| compound | case | method | remark | overall permeation barrier along the optimal minimum-energy path (MEP) through the glass, referenced to the isolated gas species [eV] | E_TS − E_min for diffusion (TS: highest point of the easiest path through the glass, min: lowest-energy site) [eV] |
|---|---|---|---|---|---|
| OSG network (SiCOH) of composition Si27C18O45H54 with 1.5 silicon atoms per CH3 group | one H2 molecule, bottleneck of one cell, d(center–nearest atom) = 1.58 Å in the unperturbed host, guest–host d_min = 2.11 Å for H···H | r2SCAN on r2SCAN+rVV10 geometries | not checked against measurements; the glass is a bond-switching model | 0.14 | 0.16 |